Simulation summary

With r²SCAN, we obtain for ScGe (I4_1/amd) a main component Vzz of the EFG tensor at Sc of -0.25 ×10²¹ V/m², an asymmetry parameter of the electric field gradient at Sc of 0.92, an unsigned quadrupole coupling constant (QCC) of Sc of 1.34 MHz, a highest ν_NQR(Sc) of 0.261 MHz, a main component Vzz of the EFG tensor at Ge of -9.43 ×10²¹ V/m² and an asymmetry parameter of the electric field gradient at Ge of 0.03. Calculations on Y5Ga2Ge (I4/mcm) with r²SCAN yield a main component Vzz of the EFG tensor at Ga of 5.03 ×10²¹ V/m², an asymmetry parameter of the electric field gradient at Ga of 0.82, an unsigned quadrupole coupling constant (QCC) of Ga of 20.8 MHz, a highest ν_NQR(Ga) of 11.5 MHz, a main component Vzz of the EFG tensor at Ge of 2.43 ×10²¹ V/m² and an asymmetry parameter of the electric field gradient at Ge of 0.00. Calculations on Ca2Co3As4 (P-4m2) with r²SCAN yield a main component Vzz of the EFG tensor at Ca of -0.82 ×10²¹ V/m², an asymmetry parameter of the electric field gradient at Ca of 0.74, an unsigned quadrupole coupling constant (QCC) of Ca of 0.807 MHz and a highest ν_NQR(Ca) of 0.163 MHz. With r²SCAN, we obtain for Sc3OS (Cmcm) a main component Vzz of the EFG tensor at O of 1.57 ×10²¹ V/m², an asymmetry parameter of the electric field gradient at O of 0.80, an unsigned quadrupole coupling constant (QCC) of O of 0.974 MHz, a highest ν_NQR(O) of 0.266 MHz, a main component Vzz of the EFG tensor at S of -1.83 ×10²¹ V/m² and an asymmetry parameter of the electric field gradient at S of 0.02. With r²SCAN, we obtain for CaRh6SiAs3 (P-6m2) a main component Vzz of the EFG tensor at Ca of -0.77 ×10²¹ V/m², an asymmetry parameter of the electric field gradient at Ca of 0.00, an unsigned quadrupole coupling constant (QCC) of Ca of 0.763 MHz, a highest ν_NQR(Ca) of 0.164 MHz, a main component Vzz of the EFG tensor at Si of -0.50 ×10²¹ V/m² and an asymmetry parameter of the electric field gradient at Si of 0.00. With r²SCAN+U+rVV10, we obtain for CsZnMnCl5 (C2/c) a main component Vzz of the EFG tensor at Cs of 6.73 ×10²¹ V/m², an asymmetry parameter of the electric field gradient at Cs of 0.16, an unsigned quadrupole coupling constant (QCC) of Cs of 0.558 MHz, a highest ν_NQR(Cs) of 0.119 MHz, a main component Vzz of the EFG tensor at Zn of -1.04 ×10²¹ V/m² and an asymmetry parameter of the electric field gradient at Zn of 0.51. With r²SCAN, we obtain for V4WS8 (P63/mmc) a main component Vzz of the EFG tensor at W of -3.08 ×10²¹ V/m² and an asymmetry parameter of the electric field gradient at W of 0.56. Calculations on Pd5AgP2 (Immm) with r²SCAN yield a main component Vzz of the EFG tensor at Ag of 5.26 ×10²¹ V/m², an asymmetry parameter of the electric field gradient at Ag of 0.29, a main component Vzz of the EFG tensor at P of 4.62 ×10²¹ V/m² and an asymmetry parameter of the electric field gradient at P of 0.87. With r²SCAN, we obtain for Ag4(SO4)Te (P2_13) a main component Vzz of the EFG tensor at Te of -13.7 ×10²¹ V/m², an asymmetry parameter of the electric field gradient at Te of 0.00, a main component Vzz of the EFG tensor at S of -0.84 ×10²¹ V/m², an asymmetry parameter of the electric field gradient at S of 0.00, an unsigned quadrupole coupling constant (QCC) of S of 1.40 MHz and a highest ν_NQR(S) of 0.702 MHz. Calculations on YScS (P3m1) with r²SCAN yield a main component Vzz of the EFG tensor at Y of -1.73 ×10²¹ V/m², an asymmetry parameter of the electric field gradient at Y of 0.00, a main component Vzz of the EFG tensor at Sc of -1.16 ×10²¹ V/m², an asymmetry parameter of the electric field gradient at Sc of 0.00, an unsigned quadrupole coupling constant (QCC) of Sc of 6.17 MHz and a highest ν_NQR(Sc) of 1.32 MHz. Calculations on SrCa10Mg2 (Fmmm) with r²SCAN yield a main component Vzz of the EFG tensor at Sr of 1.95 ×10²¹ V/m², an asymmetry parameter of the electric field gradient at Sr of 0.89, an unsigned quadrupole coupling constant (QCC) of Sr of 14.4 MHz, a highest ν_NQR(Sr) of 2.24 MHz, a main component Vzz of the EFG tensor at Mg of 0.73 ×10²¹ V/m² and an asymmetry parameter of the electric field gradient at Mg of 0.20. Calculations on C10H22Cl6Ga2Se2 (P-1) with r²SCAN+rVV10 yield a main component Vzz of the EFG tensor at Ga of 3.14 ×10²¹ V/m², an asymmetry parameter of the electric field gradient at Ga of 0.65, an unsigned quadrupole coupling constant (QCC) of Ga of 13.0 MHz, a highest ν_NQR(Ga) of 6.92 MHz, a main component Vzz of the EFG tensor at Se of -31.0 ×10²¹ V/m² and an asymmetry parameter of the electric field gradient at Se of 0.71.